At the PBE+D3 level, InAlN2 [P3m1] (+1% biaxial strain in the (0001) plane) shows an atomic volume of 13.2 Å³/atom.
According to DFT-PBE, Sn2Cu2CeLa [#164] ((11-20)-plane biaxial strain: +1.5%) has an ε⊥ (normal to the (11-20) plane) of -0.952 %.
At the DFT-PBEsol level, Ag6Mo [#225] (uniaxial strain ε = -0.5% along [111]) shows an atomic volume of 18.6 Å³/atom.
According to DFT-PBE, FeScSi3 [#65] has a total magnetic moment per atom of 0.00 μB per atom.
At the DFT-PBEsol level, Mg6O5S [#10] (uniaxial strain ε = -2.25% along [010]) (remark: doubtful) shows a harmonic average of the effective mass of holes over crystal directions of 0.524 mₑ.
According to PBE+U, Fe2Rb2CsF9 [#194] has a maximum local spin moment of 4.390 μ_B.
At the MS2 level, ScAlO3 [#156] shows a calculated electronic band gap of 3.90 eV.
At the revPBE level, TiHfN2 [#123] ((001)-plane biaxial strain: +2%) shows an atomic volume of 11.3 Å³/atom.
According to SevenNet-l3i5 (machine-learned potential), Cs2ClBr [Fm-3m] has a shear modulus (VRH average) of 5.83 GPa, a Young's modulus E in the Hill approximation of 15.34 GPa, an elastic stiffness c11 of 28.99 GPa, an elastic stiffness c12 of 6.25 GPa, an elastic stiffness c44 of 3.60 GPa and a Poisson's ratio (Voigt–Reuss–Hill average) of 0.315.
At the DFT-PBE level, AlZnPt [#216] (remark: without LO-TO splitting) shows a highest-frequency Γ mode without LO–TO splitting of 248 cm-1.
According to DFT (r2SCAN), AlIn3Sb2As2 [#5] has an E_f of -0.33 eV per atom.
At the DFT-PBE level, BiPb2ScO6 [#44] (with the lattice vectors of ScPb2SbO6) shows a calculated direct band gap of 2.054 eV.
At the DFT (r2SCAN) level, VTiHf2O8 [#6] shows a total magnetic moment per atom of 0.08 μB per atom.
According to DFT-PBEsol, SnNbSr2O6 [#123] (under 12 GPa pressure) has a unit-cell parameter a of 5.615 angstrom, a length of lattice vector c of 3.956 angstrom, a volumetric mass density of 6.428 g/cm3, a mean nearest-neighbor separation of 2.144 angstrom and an average distance from the Sn site to its 6 nearest neighbors of 1.986 angstrom.
At the DFT (r2SCAN) level, CrAgS2 [#160] ((0001)-plane biaxial strain: +2%) (remark: without LO-TO splitting) shows a highest-frequency Γ mode without LO–TO splitting of 376 cm-1.
According to DFT (LDA), KLiTe [P4/nmm] (+2% biaxial strain in the (001) plane, other dimensions held) has a calculated direct band gap of 2.097 eV.